Computed values

Co2Cu5(100) [C2/m], 4.1 Å thick layer | PET-OMat-S (machine-learned potential) | surface energy: 1.8 J/m2
orthorhombic perovskite CdSnO3 | LDA (remark: doubtful: it includes the strain energy of another functional's geometry) | formation energy: -1.6 eV/atom
delta-WN [P-6m2], Ni substituting for W, 1 in 18 | HSE06 | substitution energy: -1.8 eV
Pd3Cu7(100) [C2/m], 19.3 Å thick layer | HISS | density of states within about 0.2 eV of the Fermi level: 0.178 states/eV per atom
Al6P5Sb [C2] | PBEsol | bulk modulus: 80 GPa
InGa4NAs4 [R3m], neutral N vacancy, 40-atom cell | r2SCAN | largest shift of a host atom: 0.403 Å
ordered Hf0.25Zr0.75Sb0.5As0.5 [P3m1], As-site Zn (next to 6 Zr), 1 of 8 replaced | HSE06 | density of states within about 0.4 eV of the Fermi level: 0.340 states/eV per atom
Ag2SiTe3 [Cmc21], (010) surface, 3.8 Å film | mTASK | ionization potential: 5.1 eV
ordered Si0.5Ge0.125Sn0.375 [P3m1], neutral Si vacancy defect (site 3 of 4), calculated in a cell of 32 atoms | PBEsol | density of states within about 0.4 eV of the Fermi level: 0.163 states/eV per atom
MgScAu2 [P63/mmc] | PBEsol (remark: without LO-TO splitting) | highest zone-center phonon: 298 cm-1
Ru3Ga2Al, (010)-oriented film, slab thickness ca. 13 Å, Miller indices {110} in the underlying cubic lattice, Ge substitution at the outermost Ga positions | WC | density of states within about 0.2 eV of the Fermi level: 0.844 states/eV per atom
ordered TaNiGe0.5Si0.5 [Pmc2_1], Si-site As, 1 of 4 replaced | optB88-vdW | density of states within about 0.4 eV of the Fermi level: 0.543 states/eV per atom
YPt4Ga2Al [R-3m] | PBEsol | density of states within about 0.4 eV of the Fermi level: 0.291 states/eV per atom
Pd12CuIn3 [P4/mmm], In-site Cd (site 1 of 2), 1 of 6 replaced | LDA | density of states within about 0.4 eV of the Fermi level: 0.855 states/eV per atom
ordered Hf0.75Ti0.25Se2 [P-3m1], Se-site P (site 3 of 4), 1 of 24 replaced | HSE06+D3(BJ) | substitution energy: 1.9 eV
4Hb-TaS2 | SG4 | density of states within about 0.4 eV of the Fermi level: 0.511 states/eV per atom